Calculated properties

VAu₃(101) surface [#129], film thickness 9.1 Å | r²SCAN-L | work function 4.68 eV
ScPdIn₂(001) surface [#63], film thickness 14.5 Å | LDA | work function 4.05 eV
Ir₄Ni(101̄1) surface [#166], film thickness 7.0 Å | r²SCAN+rVV10 | work function 5.27 eV
TiMo₈(010) surface [#12], film thickness 6.6 Å | PBEsol | work function 4.75 eV
SrCaAg [C2/m], (110) surface, 8.1 Å film | PBEsol | work function 2.57 eV
Y₃Zn₂Ga, (110)-oriented film, approximately 8 Å thick, with In on the outermost Ga sites | HSE06 | work function 3.79 eV
Co₂Pt(110) surface [#139], film thickness 5.6 Å | HSE06 | work function 4.70 eV
Sc₅TiIn₆(001) surface [#71], film thickness 6.6 Å | PBEsol | work function 3.82 eV
Ti₅MoMn₆, (001)-oriented film, thickness ≈ 12 Å, indexed as {110} in the underlying cubic cell, Zr substituted for the outermost Ti | r2SCAN (remark: doubtful) | work function 3.72 eV
ScTiIrNi [F-43m], (110) surface, 4.4 Å film | LDA | work function 3.40 eV
Bi₃Te₄, substitutional I on the Te site (6-fold site) in a sheet, 25% I-doped | optB88-vdW (remark: doubtful) | work function 4.62 eV
CoNiCu₄(010) surface [#8], film thickness 6.1 Å | r2SCAN | work function 4.46 eV
Ti₂MoAl₃(100) surface [#65], film thickness 8.1 Å | PBEsol | work function 4.22 eV
L21 MnRh₂Al(110) surface, film thickness 4.2 Å | r²SCAN+rVV10 | work function 4.74 eV
La₂CuSn₆(010) surface [#38], film thickness 6.7 Å | PBEsol | work function 3.99 eV
LaScPd₂(110) surface [#123], film thickness 11.9 Å | PBEsol | work function 3.02 eV